Simulation summary

Formula, System, Method, Remark, Result
bare Mo(110), "surface Mo atom (bonded to 10 Mo, and to Ti of the adsorbate; level with the adsorbate-free surface's top heavy atom; one of 2 alike) beside the adsorbed product of the step Ti(NMe2)3* → Ti(NMe2)2* + NMe2* (earlier: Ti(NMe2)4 dissociates at its bond to NMe2), coverage 0.89 per nm²", RPBE ΔSCF on r2SCAN+rVV10 geometries, "its lab check passed, but had no case like this; the product may have lower forms", "Mo 3d5/2 core-level binding energy (CLBE, Fermi-level reference, aligned to one measured peak) 227.49 eV; Mo 3d5/2 binding energy shift relative to the substrate peak -0.41 eV"
clean Ta(110) surface, "Mo atom (in F4Mo; bonded to 4 F, and to 2 Ta of the surface) of reacted MoF6 (split into F4Mo (on Ta) and 2 × F (on Ta)), surface concentration Γ = 0.81 nm⁻²", RPBE ΔSCF on r2SCAN+rVV10 geometries, "its lab check passed, but had no case like this; its calibration, in a metal, may not carry over; other products may be lower; less sure for a transition metal in a compound", "Mo 3d5/2 core-level binding energy (CLBE, Fermi-level reference, aligned to one measured peak) 228.20 eV"
clean Ru(0001) surface, "Mo atom (bonded to 8 C, and to 4 Ru of the surface) of intact adsorbed Mo(C6H6)2, surface concentration Γ = 0.99 nm⁻²", RPBE ΔSCF on r2SCAN+rVV10 geometries, "its lab check passed, but had no case like this; partly dissociated, with a bond stretched by over 18%; its calibration, in a metal, may not carry over; at best metastable, as a reacted form is lower; less sure for a transition metal in a compound", "Mo 3d5/2 core-level binding energy (CLBE, Fermi-level reference, aligned to one measured peak) 227.93 eV"
Mo(110)/m-HfO₂(010)/Mo(110) (+5.6 O/nm²), Mo atom (bonded to 1 H at 1.84 Å and 10 Mo at 2.63 to 3.17 Å; bonded to the added H; 2.0 Å into the electrode from the electrode's outer plane) at interstitial H (3.3 Å into the electrode from the electrode's outer plane) in a stack, PBEsol ΔSCF on r2SCAN geometries, atoms' shifts narrowly missed their lab check; one small model of the interface, "Mo 3d5/2 XPS peak position in binding energy (EF = 0, calibrated to one measured peak) 228.14 eV; Mo 3d BE shift vs. the mean BE inside the defect-free electrode -0.05 eV; Mo 3d initial-state shift with respect to the average binding energy in the electrode interior of the defect-free stack 0.00 eV; total minus initial-state Mo 3d core-level shift, both measured from the mean line inside the electrode in the defect-free model -0.05 eV"
bare Pt(111), "Mo atom (in C5MoO5; bonded to 4 C and O, and to 2 Pt of the surface) of reacted Mo(CO)6 (split into C5MoO5 (on Pt) and CO (on Pt)), coverage 0.94 per nm²", RPBE ΔSCF on r2SCAN+rVV10 geometries, "its lab check passed, but had no case like this; its calibration, in a metal, may not carry over; other products may be lower; less sure for a transition metal in a compound", "Mo 3d5/2 core-level binding energy (CLBE, Fermi-level reference, aligned to one measured peak) 227.72 eV"
clean Ni(111) surface, "Mo atom (in C5MoO5; bonded to 5 C and O, and to 3 Ni of the surface) of reacted Mo(CO)6 (split into C5MoO5 (on Ni) and CO (on Ni)), surface concentration Γ = 1.20 nm⁻²", PBEsol ΔSCF on r2SCAN+rVV10 geometries, "its lab check passed, but had no case like this; its calibration, in a metal, may not carry over; other products may be lower; less sure for a transition metal in a compound", "Mo 3d5/2 core-level binding energy (CLBE, Fermi-level reference, aligned to one measured peak) 227.61 eV"
a-SiO₂ (4.1 OH/nm²), "Mo atom (in Cl3Mo; bonded to 3 Cl, and to 2 O of the surface) of the adsorbed product of the step O-H* + O-MoCl4* → (O)2MoCl3* + HCl (earlier: MoCl5 binds at O-H and loses Cl as HCl), surface concentration Γ = 0.69 nm⁻²", HSE06 ΔSCF on r2SCAN+rVV10 geometries, "its lab check passed, but had no case like this; one small patch, and a learned potential made the glass; the surface is metastable, as it has a lower form; its calibration, in a metal, may not carry over; the product may have lower forms; less sure, as electrons probably drifted into a level that the hole pulls down; about the mean of a spin-split line; functionals disagree widely; less sure for a transition metal in a compound", binding energy Eb of the molybdenum 3d5/2 level with respect to the vacuum level of the surface without adsorbates (calibrated to one measured line) 239.50 eV